the reaction of HF with GeH$_2$(SiH$_3$)–SiH$_3$ (model compound for SiGe) that cleaves the Ge–Si linkage in aqueous solution (explicit solvation by 2 extra waters, 1 molar etchant, direct channel, not via an adduct) was studied in PBE0-D3(BJ)/SMD//B3LYP-D4 (remark: this method missed its lab check), where its ΔG of the reactant complex vs. separated reactants (25 °C) equals 28.7 kJ/mol, its ΔG‡ relative to separated reactants (Ge–F forming, Ge–Si breaking, 3 H transfers, 25 °C) equals 187.4 kJ/mol and its G$_{rel}$ of the product complex (25 °C, reference: infinitely separated reactants) equals 37.7 kJ/mol.
Within r²SCAN-D4/SMD//B3LYP-D4, the aqueous reaction Si(OH)$_2$F-NHSiH$_3$ + HF + HCl (Si–N cleavage, silicon nitride cluster model) (associative route in 1 M pre-associated etchant with 3 extra explicit solvent waters) (remark: this method missed its lab check) is found to have a ΔG of the reactant complex vs. separated reactants (25 °C) of 13.4 kJ/mol, a ΔG‡(TS1) vs. separated reactants (Si–F formation, 25 °C) of 29.4 kJ/mol, a ΔG$_{IM}$ relative to the sum of the isolated reactants (adduct intermediate, T = 25 °C) of -24.4 kJ/mol, a Gibbs energy at 25 °C of the second transition state, where the silicon–nitrogen bond breaks, referenced to infinitely separated reactants of -13.8 kJ/mol and a G$_{rel}$ of the product complex (25 °C, reference: infinitely separated reactants) of -67.0 kJ/mol.
the splitting of the silicon model compound Si(SiH$_3$)F$_2$-SiH$_3$ at the Si-Si bond by the HF$_2$⁻ anion in water (associative pathway, 2 additional explicit waters, etchant concentration 1 mol/L) was studied in LC-ωPBE-D3(BJ)/SMD//B3LYP-D4 (remark: this method missed its lab check), where its ΔG of the reactant complex vs. separated reactants (25 °C) equals 22.9 kJ/mol, its free energy of intermediate 1 (adduct) at 25 °C with respect to the separated reactants equals 1.5 kJ/mol, its free energy of the second transition state (Si–Si bond breaking) with respect to the isolated reactants at 25 °C equals 77.6 kJ/mol, its G(INT2) − G(separated reactants) at 25 °C (bond broken, new group on the center) equals 73.6 kJ/mol and its G$_{rel}$ of the product complex (25 °C, reference: infinitely separated reactants) equals -124.2 kJ/mol.
the aqueous cleavage of the Si-O bond of Si(OH)2-O in the ring Si(OH)2O(SiH2O)3 (a cluster model of SiO2) by HF with H3PO4 (associative route in 1 M pre-associated etchant with 3 extra explicit solvent waters) was studied in ωB97M-V/C-PCM//B3LYP-D4 (remark: this method missed its lab check), where its ΔG of the reactant complex vs. separated reactants (25 °C) equals 31.2 kJ/mol, its ΔG at 25 °C from the separated reactants to the first transition state (Si–F bond formation with hydrogen transfer) equals 65.5 kJ/mol, its ΔG$_{IM}$ relative to the sum of the isolated reactants (adduct intermediate, T = 25 °C) equals 52.0 kJ/mol and its G$_{rel}$ of the product complex (25 °C, reference: infinitely separated reactants) equals 14.2 kJ/mol.
the reaction of HF with SiF$_3$–N(CH$_3$)SiH$_3$ (model compound for SiCN) that cleaves the Si–N linkage in aqueous solution (associative pathway, 3 additional explicit waters, etchant concentration 1 mol/L) was studied in ωB97M-V/C-PCM//B3LYP-D4 (remark: this method missed its lab check), where its ΔG of the reactant complex vs. separated reactants (25 °C) equals 35.3 kJ/mol, its ΔG at 25 °C from the separated reactants to the first transition state (Si–F bond formation with hydrogen transfer) equals 43.9 kJ/mol, its free energy of intermediate 1 (adduct) at 25 °C with respect to the separated reactants equals 23.5 kJ/mol, its relative Gibbs energy of the adduct INT2 (25 °C, separated reactants as zero) equals -24.0 kJ/mol, its relative Gibbs energy of the third transition state (Si-O bond formation, 25 °C, separated reactants = 0) equals -13.1 kJ/mol and its G(INT3, adduct) − G(separated reactants) at 25 °C equals -48.2 kJ/mol.
Within PBE0-D3(BJ)/SMD//B3LYP-D4, acid hydrolysis of the Si-C bond of Si(OH)$_3$-C$_6$H$_5$ by H$_3$O⁺ in water (cluster model of an as-deposited or plasma-treated low-k film) (explicit solvation by 3 extra waters, 1 molar etchant, direct channel, not via an adduct) (remark: this method missed its lab check; probably too high, as the hydronium must stay beside the bond) is found to have a ΔG of the reactant complex vs. separated reactants (25 °C) of 16.5 kJ/mol, a Gibbs free energy change from the isolated reactants to the first transition state, which involves hydrogen transfer, at 25 °C of 117.9 kJ/mol, an intermediate Gibbs free energy w.r.t. reactants at infinite separation (unbroken bond, 25 °C) of 82.9 kJ/mol, a Gibbs energy of the second transition state relative to the separated reactants (Si-O forms and Si-C breaks, 25 °C) of 107.3 kJ/mol and a G$_{rel}$ of the product complex (25 °C, reference: infinitely separated reactants) of -57.0 kJ/mol.
Within r²SCAN-D4/SMD//B3LYP-D4, the cleavage of the Si(OH)$_2$-O Si-O bond in ring Si(OH)$_2$O(SiH$_2$O)$_2$ (strained-SiO$_2$ cluster model) by HF in the presence of HCl, in water (associative route in 1 M pre-associated etchant with 3 extra explicit solvent waters) (remark: this method missed its lab check) is found to have a ΔG of the reactant complex vs. separated reactants (25 °C) of 15.7 kJ/mol, a ΔG at 25 °C from the separated reactants to the first transition state (Si–F bond formation with hydrogen transfer) of 55.4 kJ/mol, a free energy of intermediate 1 (adduct) at 25 °C with respect to the separated reactants of 36.7 kJ/mol, a relative Gibbs energy of the adduct INT2 (25 °C, separated reactants as zero) of 40.4 kJ/mol and a G$_{rel}$ of the product complex (25 °C, reference: infinitely separated reactants) of -15.2 kJ/mol.
Within ωB97M-V/C-PCM//B3LYP-D4, breaking of the In–P bond in the InP model compound In(OH)$_2$(H$_2$O)-PH$_2$ by ethanoic acid under aqueous conditions (3 extra explicit H2O, [etchant] = 1 M, incoming ligand coordinates to the metal first) (remark: this method missed its lab check; includes the metal's uptake of water; the metal may hold too few waters) is found to have a ΔG of the reactant complex vs. separated reactants (25 °C) of -28.6 kJ/mol, a ΔG‡(TS1) vs. separated reactants (In–O formation, 25 °C) of -17.0 kJ/mol, a G(first intermediate) − G(separated reactants) at 25 °C (intermediate with the bond intact and a new non-water group on the metal) of -44.0 kJ/mol, a relative free energy of TS2 at 25 °C (In-O bond formation, separated reactants taken as zero) of -48.6 kJ/mol, a Gibbs free energy of the second intermediate (bond intact, new non-water ligand on the metal) relative to the separated reactants at 25 °C of -57.5 kJ/mol and a ΔG(separated reactants → H-transfer TS3) at 25 °C of 38.2 kJ/mol.
Within ωB97M-V/SMD//B3LYP-D4, the Sn-O bond-breaking step in wet etching of a tin-oxo resist by aqueous HCl (cluster model Sn(CH$_3$)$_2$(OH)-OSn(OH)$_2$CH$_3$) (with 3 extra waters treated explicitly, 1 mol L⁻¹ preassembled etchant, metal first coordinates the incoming group) (remark: this method missed its lab check; includes the metal's uptake of water; the metal may hold too few waters; forms with a further bridge, which can be much lower, were left out) is found to have a ΔG of the reactant complex vs. separated reactants (25 °C) of -53.7 kJ/mol, a relative free energy of the pre-cleavage intermediate carrying a new non-aqua ligand on the metal (25 °C, sum of isolated reactants set to zero) of -57.3 kJ/mol and a G$_{rel}$ of the product complex (25 °C, reference: infinitely separated reactants) of -46.4 kJ/mol.
Within ωB97M-V/SMD//B3LYP-D4, the aqueous cleavage of the Si-N bond of Si(OPO(OH)2)(OH)2-NHSiH3 (a cluster model of nitride in phosphoric acid) by H2F3⁻ (associative pathway, 3 additional explicit waters, etchant concentration 1 mol/L) (remark: this method missed its lab check) is found to have a ΔG of the reactant complex vs. separated reactants (25 °C) of -11.6 kJ/mol, a ΔG at 25 °C from the separated reactants to the first transition state (Si–F bond formation with hydrogen transfer) of 5.8 kJ/mol, a ΔG$_{IM}$ relative to the sum of the isolated reactants (adduct intermediate, T = 25 °C) of -50.8 kJ/mol, a Gibbs energy at 25 °C of the second transition state, where the silicon–nitrogen bond breaks, referenced to infinitely separated reactants of -43.7 kJ/mol and a G$_{rel}$ of the product complex (25 °C, reference: infinitely separated reactants) of -86.6 kJ/mol.
the wet-etch step in which aqueous OH⁻ breaks the Y-O bond of the Y$_2$O$_3$ cluster model YCl$_2$(H$_2$O)-OY(OH)$_2$(H$_2$O) (hydrolysis reaction, 3 additional explicit waters, etchant concentration 1 mol/L) was studied in ωB97M-V/C-PCM//B3LYP-D4 (remark: this method missed its lab check; includes the metal's uptake of water; the metal may hold too few waters; forms with a further bridge, which can be much lower, were left out), where its ΔG of the reactant complex vs. separated reactants (25 °C) equals -194.8 kJ/mol, its Gibbs free energy of activation for Y–O bond cleavage at 25 °C relative to the separated reactants equals -143.6 kJ/mol and its G$_{rel}$ of the product complex (25 °C, reference: infinitely separated reactants) equals -173.8 kJ/mol.
the aqueous cleavage of the Si-H bond of Si(CH3)3-H (a cluster model of hydrogen-rich SiC or SiCO) by water (in neat water with 3 additional explicit waters, direct route without adduct formation) was studied in ωB97M-V/SMD//B3LYP-D4 (remark: this method missed its lab check), where its ΔG of the reactant complex vs. separated reactants (25 °C) equals 20.4 kJ/mol, its ΔG‡ of the first step (concerted Si–O formation and Si–H cleavage) measured from the separated reactants at 25 °C equals 155.6 kJ/mol, its Gibbs free energy of the intermediate (bond cleaved, new group on the central atom) relative to the separated reactants at 25 °C equals 147.1 kJ/mol, its ΔG of TS2 vs. separated reactants (H transfer, 25 °C) equals 164.2 kJ/mol and its G$_{rel}$ of the product complex (25 °C, reference: infinitely separated reactants) equals -60.0 kJ/mol.
the aqueous oxidation of the Si-Si bond of SiH2-SiH2 in the ring SiH2(SiH2)5 (a cluster model of amorphous silicon) by H2O2 (stepwise oxidative pathway, 1 M etchant, 3 added explicit waters) was studied in LC-ωPBE-D3(BJ)/SMD//B3LYP-D4 (remark: this method missed its lab check), where its ΔG of the reactant complex vs. separated reactants (25 °C) equals 29.8 kJ/mol, its ΔG$_{IM}$ relative to the sum of the isolated reactants (adduct intermediate, T = 25 °C) equals 112.4 kJ/mol, its G(TS2) − G(separated reactants) for Si–O bond making, Si–Si and O–O bond breaking and H transfer at 25 °C equals 150.3 kJ/mol and its G$_{rel}$ of the product complex (25 °C, reference: infinitely separated reactants) equals -442.5 kJ/mol.
the Sn-O hydrolysis step in acidic wet etching of SnO$_2$ (modeled by the Sn(OH)$_3$-OSn(OH)$_3$ cluster) with aqueous H$_3$O⁺ (hydrolysis reaction, 4 additional explicit waters, etchant concentration 1 mol/L) was studied in LC-ωPBE-D3(BJ)/SMD//B3LYP-D4 (remark: this method missed its lab check; includes the metal's uptake of water; the metal may hold too few waters; forms with a further bridge, which can be much lower, were left out), where its ΔG of the reactant complex vs. separated reactants (25 °C) equals -101.8 kJ/mol, its Gibbs energy of the transition state relative to the separated reactants (Sn-O breaks and 2 H transfers, 25 °C) equals -54.5 kJ/mol and its G$_{rel}$ of the product complex (25 °C, reference: infinitely separated reactants) equals -89.9 kJ/mol.
the aqueous cleavage of the Ge-Ge bond of Ge(OH)F2-GeH3 (a cluster model of germanium) by HF2⁻ (3 further explicit waters, etchant at 1 mol/L, associative path) was studied in LC-ωPBE-D3(BJ)/SMD//B3LYP-D4 (remark: this method missed its lab check), where its ΔG of the reactant complex vs. separated reactants (25 °C) equals 26.2 kJ/mol, its free energy of intermediate 1 (adduct) at 25 °C with respect to the separated reactants equals 8.6 kJ/mol, its Gibbs free energy of TS2 (Ge–F bond formation and 3 H transfers) relative to the separated reactants at 25 °C equals 53.2 kJ/mol, its relative Gibbs energy of the adduct INT2 (25 °C, separated reactants as zero) equals 18.9 kJ/mol, its Gibbs energy of the third transition state relative to the separated reactants (Ge-Ge breaks and H transfer, 25 °C) equals 158.4 kJ/mol and its Gibbs free energy of intermediate 3 (bond cleaved, new group on the central atom) relative to the separated reactants at 25 °C equals 132.5 kJ/mol.
NH$_3$-assisted hydrolysis of the Ge–Ge bond in the germanium cluster model Ge(GeH$_3$)$_2$(OH)-GeH$_3$ in aqueous solution (associative pathway, 3 additional explicit waters, etchant concentration 1 mol/L) was studied in r²SCAN-D4/SMD//B3LYP-D4 (remark: this method missed its lab check), where its ΔG of the reactant complex vs. separated reactants (25 °C) equals 14.9 kJ/mol, its free energy of intermediate 1 (adduct) at 25 °C with respect to the separated reactants equals 58.6 kJ/mol, its free energy of the second transition state (Ge–Ge bond breaking) with respect to the isolated reactants at 25 °C equals 94.4 kJ/mol, its G(INT2) − G(separated reactants) at 25 °C (bond broken, new group on the center) equals 84.9 kJ/mol, its ΔG(separated reactants → H-transfer TS3) at 25 °C equals 93.0 kJ/mol and its G$_{rel}$ of the product complex (25 °C, reference: infinitely separated reactants) equals 19.1 kJ/mol.
the reaction of HCl with In(NH$_2$)$_2$(NH$_3$)–NHIn(NH$_2$)$_2$(NH$_3$) (model compound for InN) that cleaves the In–N linkage in aqueous solution (with 3 extra waters treated explicitly, 1 mol L⁻¹ preassembled etchant, metal first coordinates the incoming group) was studied in ωB97M-V/C-PCM//B3LYP-D4 (remark: this method missed its lab check; includes the metal's uptake of water; the metal may hold too few waters; forms with a further bridge, which can be much lower, were left out), where its ΔG of the reactant complex vs. separated reactants (25 °C) equals -285.9 kJ/mol, its ΔG‡(TS1) vs. separated reactants (In–Cl formation, 25 °C) equals -268.6 kJ/mol, its relative free energy of the pre-cleavage intermediate carrying a new non-aqua ligand on the metal (25 °C, sum of isolated reactants set to zero) equals -272.0 kJ/mol, its Gibbs energy at 25 °C of the second transition state, where the indium–nitrogen bond breaks, referenced to infinitely separated reactants equals -215.7 kJ/mol and its G$_{rel}$ of the product complex (25 °C, reference: infinitely separated reactants) equals -248.1 kJ/mol.
Within ωB97M-V/SMD//B3LYP-D4, the wet-chemical oxidation of the Ge-Ge bond in a Ge(GeH$_3$)(OH)F-GeH$_3$ cluster representing germanium by aqueous HO$_2$⁻ (stepwise oxidative pathway, 1 M etchant, 3 added explicit waters) (remark: this method missed its lab check) is found to have a ΔG of the reactant complex vs. separated reactants (25 °C) of 1.2 kJ/mol, a ΔG‡(TS1) vs. separated reactants (Ge–O formation, 25 °C) of 20.3 kJ/mol, a ΔG$_{IM}$ relative to the sum of the isolated reactants (adduct intermediate, T = 25 °C) of -14.5 kJ/mol and a G$_{rel}$ of the product complex (25 °C, reference: infinitely separated reactants) of -393.4 kJ/mol.
OH⁻ attack, with N(CH$_3$)$_4$⁺, on the Si-Si bond of SiHF-Si in water, at an edge site of a ten-atom Si cluster capped with H that models a Si(100) surface (associative route in 1 M pre-associated etchant with 3 extra explicit solvent waters) was studied in r²SCAN-D4/SMD//B3LYP-D4 (remark: this method missed its lab check), where its ΔG of the reactant complex vs. separated reactants (25 °C) equals 24.2 kJ/mol, its free energy of intermediate 1 (adduct) at 25 °C with respect to the separated reactants equals -20.5 kJ/mol, its G(INT2) − G(separated reactants) at 25 °C (bond broken, new group on the center) equals -27.8 kJ/mol, its ΔG(separated reactants → H-transfer TS3) at 25 °C equals -32.8 kJ/mol and its G$_{rel}$ of the product complex (25 °C, reference: infinitely separated reactants) equals -99.7 kJ/mol.
the wet-etch step in which aqueous HF$_2$⁻ breaks the Zr-O bond of the ZrO$_2$ cluster model Zr(OH)F$_2$-OZr(OH)$_3$ (3 extra explicit H2O, [etchant] = 1 M, incoming ligand coordinates to the metal first) was studied in ωB97M-V/SMD//B3LYP-D4 (remark: this method missed its lab check; includes the metal's uptake of water; the metal may hold too few waters; forms with a further bridge, which can be much lower, were left out), where its ΔG of the reactant complex vs. separated reactants (25 °C) equals -79.1 kJ/mol, its ΔG at 25 °C from the separated reactants to the first transition state (Zr–F bond formation with hydrogen transfer) equals -66.3 kJ/mol, its G(first intermediate) − G(separated reactants) at 25 °C (intermediate with the bond intact and a new non-water group on the metal) equals -142.5 kJ/mol, its Gibbs energy of the second transition state relative to the separated reactants (Zr-F forms, Zr-O breaks and H transfer, 25 °C) equals -106.6 kJ/mol, its Gibbs free energy of the second intermediate (bond intact, new non-water ligand on the metal) relative to the separated reactants at 25 °C equals -169.4 kJ/mol and its free energy at 25 °C of the third activated complex (cleavage of the Zr-O bond) with the separated reactants taken as zero equals -123.7 kJ/mol.
the aqueous cleavage of the Si-C bond of SiF3-CH=CH2 (a cluster model of a low-k film, as made or after a plasma) by water (3 further explicit waters, in pure water, associative path) was studied in ωB97M-V/C-PCM//B3LYP-D4 (remark: this method missed its lab check), where its ΔG of the reactant complex vs. separated reactants (25 °C) equals 28.7 kJ/mol, its ΔG‡(TS1) vs. separated reactants (Si–O formation, 25 °C) equals 33.6 kJ/mol, its free energy of intermediate 1 (adduct) at 25 °C with respect to the separated reactants equals 28.0 kJ/mol, its ΔG of TS2 vs. separated reactants (H transfer, 25 °C) equals 31.0 kJ/mol, its relative Gibbs energy of the adduct INT2 (25 °C, separated reactants as zero) equals 35.4 kJ/mol and its Gibbs energy of the third transition state relative to the separated reactants (Si-O forms, Si-C breaks and 2 H transfers, 25 °C) equals 124.5 kJ/mol.
the reaction of HCl with Ga(OH)$_2$(H$_2$O)–AsH$_2$ (model compound for GaAs) that cleaves the Ga–As linkage in aqueous solution (with 3 extra waters treated explicitly, 1 mol L⁻¹ preassembled etchant, metal first coordinates the incoming group) was studied in r²SCAN-D4/SMD//B3LYP-D4 (remark: this method missed its lab check; includes the metal's uptake of water; the metal may hold too few waters), where its ΔG of the reactant complex vs. separated reactants (25 °C) equals -29.7 kJ/mol, its ΔG‡(TS1) vs. separated reactants (Ga–Cl formation, 25 °C) equals -8.5 kJ/mol, its G(first intermediate) − G(separated reactants) at 25 °C (intermediate with the bond intact and a new non-water group on the metal) equals -54.5 kJ/mol, its ΔG of TS2 vs. separated reactants (H transfer, 25 °C) equals 13.6 kJ/mol, its Gibbs free energy of the second intermediate (bond intact, new non-water ligand on the metal) relative to the separated reactants at 25 °C equals -18.0 kJ/mol and its G$_{rel}$ of the product complex (25 °C, reference: infinitely separated reactants) equals -37.1 kJ/mol.
aqueous-phase scission of the tungsten–oxygen bond in WO$_2$(OH)-OWO$_2$OH (a molecular model for WO$_3$) by the F⁻ ion (no further explicit solvent waters, etchant at 1 M, metal binds the new group first) was studied in LC-ωPBE-D3(BJ)/SMD//B3LYP-D4 (remark: this method missed its lab check; includes the metal's uptake of water; the metal may hold too few waters; with so few waters the separated reactants lie too high, so the etchant seems too reactive; forms with a further bridge, which can be much lower, were left out), where its ΔG of the reactant complex vs. separated reactants (25 °C) equals -81.0 kJ/mol, its ΔG at 25 °C from the separated reactants to the first transition state (W–F bond formation with hydrogen transfer) equals -73.3 kJ/mol, its relative free energy of the pre-cleavage intermediate carrying a new non-aqua ligand on the metal (25 °C, sum of isolated reactants set to zero) equals -109.4 kJ/mol, its ΔG(separated reactants → TS2) for W–O bond cleavage with transfer of hydrogen at 25 °C equals -77.8 kJ/mol and its G$_{rel}$ of the product complex (25 °C, reference: infinitely separated reactants) equals -83.8 kJ/mol.
HF etching of the B–N bond of B(NH$_2$)$_2$–NHB(NH$_2$)$_2$ in water, a cluster representation of boron nitride (associative pathway, 3 additional explicit waters, etchant concentration 1 mol/L) was studied in ωB97M-V/C-PCM//B3LYP-D4 (remark: this method missed its lab check), where its ΔG of the reactant complex vs. separated reactants (25 °C) equals 22.5 kJ/mol, its ΔG‡(TS1) vs. separated reactants (B–F formation, 25 °C) equals 47.7 kJ/mol, its free energy of intermediate 1 (adduct) at 25 °C with respect to the separated reactants equals -9.7 kJ/mol, its relative Gibbs energy of the adduct INT2 (25 °C, separated reactants as zero) equals 40.5 kJ/mol, its G(INT3, adduct) − G(separated reactants) at 25 °C equals 14.9 kJ/mol and its ΔG$_{TS4}$ relative to the sum of the isolated reactants (B-N scission, T = 25 °C) equals 35.3 kJ/mol.